Simulation summary

monoclinic PbSrK2Br6 (space group P2_1/c) was studied in r²SCAN+rVV10, where its per-atom electron population of the occupied K(3p) states equals 6.0, its centre of gravity of the occupied K 3p states with respect to the top of the valence band equals -12.08 eV, its per-atom electron population of the occupied Pb(6s) states equals 2.0, its centre of gravity of the occupied Pb 6s states with respect to the top of the valence band equals -6.07 eV, its per-atom electron population of the occupied Pb(6p) states equals 1.4 and its per-atom electron population of the occupied Br(4p) states equals 5.7. CH3KO4S (space group P21/c) was studied in r²SCAN+rVV10, where its per-atom electron population of the occupied O(2p) states equals 4.8, its centre of gravity of the occupied O 2p states with respect to the top of the valence band equals -2.71 eV, its per-atom electron population of the occupied S(3p) states equals 1.2 and its centre of gravity of the occupied S 3p states with respect to the top of the valence band equals -5.72 eV. Within DFT (r2SCAN), orthorhombic Au5PtSc6 (space group Immm) is found to have an average Bader volume of Sc of 10.8 Å^3, an average Bader volume of Pt of 28.2 Å^3 and an average Bader volume of Au of 27.2 Å^3. cubic thorium dodecaboride (ThB12) (space group Fm-3m) was studied in DFT (r2SCAN), where its cell volume per atom equals 8.4 Å^3/atom. Within hybrid DFT (HSE06), triclinic KCeS2O8 (space group P-1) is found to have a theoretical minimum direct band gap of 4.82 eV. orthorhombic selenium dioxide (SeO2) (space group P2_12_12_1) was studied in r²SCAN+rVV10 shifted to the HSE06 gap, where its photon energy at which the direct absorption coefficient reaches 1 μm⁻¹ equals 4.81 eV, its theoretical onset–gap separation (E_onset − E_gap) equals 0.01 eV, its photon energy at which the direct absorption coefficient reaches 10 μm⁻¹ equals 4.86 eV, its coefficient of direct absorption for 589 nm light equals 0.00 per μm and its ideal solar cell efficiency for a 0.5 μm thick absorber with direct absorption only equals 0.0 %. Within hybrid DFT (HSE06), K2YNpO6 (space group Fm-3m) is found to have a theoretical energy band gap of 3.10 eV. Within DFT (r2SCAN), monoclinic InK3F6 (space group P2_1/c) is found to have a per-atom electron population of the occupied F(2p) states of 5.7 and a centre of gravity of the occupied F 2p states with respect to the top of the valence band of -0.67 eV. Within r²SCAN+U, monoclinic IrZn2CuO6 (space group P2_1/c) is found to have a DOS at E_F of 0.057 per eV per atom. Within r²SCAN + SOC, Cr2P2O7 (space group C2/m) is found to have a MAE per unit volume of 1.06 MJ/m³ and an anisotropy energy E_ani of 0.43 meV per magnetic atom. Fe6NiGe (space group C2/m) was studied in DFT (r2SCAN), where its average Bader volume of Fe equals 11.4 Å^3, its average Bader volume of Ni equals 12.4 Å^3 and its average Bader volume of Ge equals 14.6 Å^3. Within DFT (r2SCAN), orthorhombic AlAg2Y2 (space group Immm) is found to have an imaginary part of the dielectric constant due to interband transitions at 0.5 eV of 65, an imaginary part of the dielectric constant due to interband transitions at 0.75 eV of 41, an imaginary part of the dielectric constant due to interband transitions at 1 eV of 43, an imaginary part of the dielectric constant due to interband transitions at 1.25 eV of 35, an imaginary part of the dielectric constant due to interband transitions at 1.5 eV of 24 and an imaginary part of the dielectric constant due to interband transitions at 2 eV of 11. triclinic VPtS4 (space group P1) was studied in r²SCAN+rVV10, where its elastic tensor component C24 equals -0.9 GPa, its elastic tensor component C25 equals -0.5 GPa, its elastic tensor component C26 equals 2.7 GPa, its elastic tensor component C34 equals 0.9 GPa, its elastic tensor component C35 equals 0.0 GPa and its elastic tensor component C36 equals -2.5 GPa. triclinic europium borate (EuBO3) (space group P-1) was studied in DFT (r2SCAN), where its ΔH_f equals -2.99 eV per atom. monoclinic UNa2GeTe4 (space group P2/m) was studied in hybrid DFT (HSE06), where its theoretical energy band gap equals 1.18 eV. cubic AlNb6Te (space group Pm-3) was studied in DFT (r2SCAN), where its real dielectric function ε_1(633 nm) equals 2.1 and its ε″(633 nm) equals 27.